## TaNb2N4 [P4/mmm]
r²SCAN results
width of the transparency window above the lowest plasmon: 0.00 eV
width of the spectral range with hyperbolic behavior: 0.00 eV
C*: 15
CIELAB L*: 71
redness (a*): -14
CIELAB yellow-blue coordinate b*: -7

## Sr21Nd6O26 [I4/mmm, tetragonal]
r²SCAN results
width of the transparency window above the lowest plasmon: 2.95 eV
width of the spectral range with hyperbolic behavior: 0.00 eV
C*: 29
CIELAB L*: 35
redness (a*): 13
CIELAB yellow-blue coordinate b*: 26

## Ca2Sc4O7 [P-1, triclinic]
r²SCAN results
width of the transparency window above the lowest plasmon: 3.03 eV
width of the spectral range with hyperbolic behavior: 0.00 eV
C*: 52
CIELAB L*: 42
redness (a*): 33
CIELAB yellow-blue coordinate b*: 40

## Sn2SbO6 [P42/mnm, tetragonal]
r²SCAN results
width of the transparency window above the lowest plasmon: 0.33 eV
width of the spectral range with hyperbolic behavior: 0.00 eV
C*: 21
CIELAB L*: 41
redness (a*): 7
CIELAB yellow-blue coordinate b*: 20

## ZnSc8Hf3Zr4N16 [R-3m, rhombohedral]
r²SCAN results
width of the transparency window above the lowest plasmon: 0.39 eV
width of the spectral range with hyperbolic behavior: 0.00 eV
C*: 55
CIELAB L*: 47
redness (a*): 55
CIELAB yellow-blue coordinate b*: 4

## Mg3InO4 [Pm-3m, cubic]
r²SCAN results
width of the transparency window above the lowest plasmon: 0.03 eV
width of the spectral range with hyperbolic behavior: 0.00 eV
C*: 67
CIELAB L*: 56
redness (a*): 7
CIELAB yellow-blue coordinate b*: 67

## LiSc2HfO2N2 [R-3m, rhombohedral]
r2SCAN+rVV10 results
width of the transparency window above the lowest plasmon: 1.06 eV
width of the spectral range with hyperbolic behavior: 1.20 eV
C*: 34
CIELAB L*: 68
redness (a*): -1
CIELAB yellow-blue coordinate b*: 34

## Sr2AlRhO6 [Fm-3m, cubic]
r²SCAN results
width of the transparency window above the lowest plasmon: 0.16 eV
C*: 11
CIELAB L*: 39
redness (a*): 9
CIELAB yellow-blue coordinate b*: 5
lowest principal plasma energy: 0.38 eV

## KSnS2 [R-3m, rhombohedral]
r²SCAN results
width of the transparency window above the lowest plasmon: 1.16 eV
width of the spectral range with hyperbolic behavior: 0.79 eV
C*: 7
CIELAB L*: 55
redness (a*): -3
CIELAB yellow-blue coordinate b*: -7

## Mg3Zr4N7 [C2/m, monoclinic]
r2SCAN+rVV10 results
width of the transparency window above the lowest plasmon: 1.14 eV
width of the spectral range with hyperbolic behavior: 0.00 eV
C*: 14
CIELAB L*: 53
redness (a*): -4
CIELAB yellow-blue coordinate b*: -13

## MgHfZrN3 [C2/m, monoclinic]
r²SCAN results
width of the transparency window above the lowest plasmon: 0.68 eV
width of the spectral range with hyperbolic behavior: 0.00 eV
C*: 26
CIELAB L*: 41
redness (a*): 24
CIELAB yellow-blue coordinate b*: -8

## BaC3F [P-3m1, trigonal]
r²SCAN results
width of the transparency window above the lowest plasmon: 1.21 eV
width of the spectral range with hyperbolic behavior: 0.50 eV
C*: 24
CIELAB L*: 77
redness (a*): -8
CIELAB yellow-blue coordinate b*: 22

## K3Mo2O7 [I4/mmm]
r2SCAN+rVV10 results
width of the transparency window above the lowest plasmon: 1.44 eV
width of the spectral range with hyperbolic behavior: 0.71 eV
C*: 16
CIELAB L*: 44
redness (a*): 0.00
CIELAB yellow-blue coordinate b*: -16

## TlB4N4 [P2/m, monoclinic]
r2SCAN+rVV10 results
width of the transparency window above the lowest plasmon: 0.91 eV
width of the spectral range with hyperbolic behavior: 1.99 eV
C*: 57
CIELAB L*: 76
redness (a*): -4
CIELAB yellow-blue coordinate b*: 57

## Ba5Bi6O18 [P321, trigonal]
r²SCAN results
width of the transparency window above the lowest plasmon: 0.50 eV
width of the spectral range with hyperbolic behavior: 0.00 eV
C*: 15
CIELAB L*: 35
redness (a*): -9
CIELAB yellow-blue coordinate b*: -12

## Cu2In6O5Br5 [Pmmn, orthorhombic]
r²SCAN results
width of the transparency window above the lowest plasmon: 0.00 eV
width of the spectral range with hyperbolic behavior: 0.73 eV
C*: 5
CIELAB L*: 43
redness (a*): -1
CIELAB yellow-blue coordinate b*: 5

## Sc2Ti5Ge2N10 [P-3m1, trigonal]
r2SCAN+rVV10 results
width of the transparency window above the lowest plasmon: 0.00 eV
width of the spectral range with hyperbolic behavior: 0.05 eV
C*: 22
CIELAB L*: 46
redness (a*): -11
CIELAB yellow-blue coordinate b*: -19

## BaLa4O6 [C2/m, monoclinic]
r²SCAN results
width of the transparency window above the lowest plasmon: 0.00 eV
width of the spectral range with hyperbolic behavior: 1.13 eV
C*: 38
CIELAB L*: 50
redness (a*): 13
CIELAB yellow-blue coordinate b*: 36

## Sr3NdO4 [Pm-3m]
r²SCAN results
width of the transparency window above the lowest plasmon: 2.71 eV
width of the spectral range with hyperbolic behavior: 0.00 eV
C*: 66
CIELAB L*: 45
redness (a*): 38
CIELAB yellow-blue coordinate b*: 55